Compound; Symmetry; System; Method; Remark; Semilocal EA [eV]; Semilocal ionisation potential IP = E_vac − E_V [eV]
Rb₂PbO₃(110) slab; Cmc2₁, orthorhombic; -; r2SCAN+rVV10; -; 1.55; 3.46
HgCd4Te5; R3m; (11-20) surface; r2SCAN+rVV10; -; 4.59; 5.29
SrCu2GeSe4; Ama2; (010) surface; r2SCAN+rVV10; "from the mean of two faces 1.4 eV apart; about 0.5 eV more on a face of like energy"; 3.50; 4.41
BeCdSn₂P₄(110) slab; I-4, tetragonal; -; r2SCAN+rVV10; -; 4.20; 5.37
CdGa₂Se₂S₂(100) slab; C2, monoclinic; -; r2SCAN+rVV10; -; 4.64; 6.97
arsenic selenide (As₂Se₃); Pnma, orthorhombic; (100) surface plane; r2SCAN+rVV10; -; 4.25; 5.08
TiSn₂O₄(110) slab; P4₂/mbc, tetragonal; -; r2SCAN+rVV10; -; 3.47; 4.68
thorium titanate (ThTi₂O₆); C2/c, monoclinic; (110) surface plane; DFT-r2SCAN; about 1.1 eV less on a face of like energy; 4.18; 7.90
O3-type sodium chromite(10-14) slab; -; -; r2SCAN+rVV10; -; 0.89; 3.81
RaSr₃Zr₄O₁₂(100) slab; I4mm, tetragonal; -; r2SCAN+rVV10; "from the mean of two faces 1.4 eV apart; the crystal distorts in a learned potential"; 1.06; 4.89
NaAlSe₂(110) slab; I4/mcm, tetragonal; -; r2SCAN+rVV10; about 2.1 eV more on a face of like energy; 1.29; 4.30
ScAlCO(10-10) slab; P6₃mc, hexagonal; -; r2SCAN+rVV10; -; 2.68; 4.17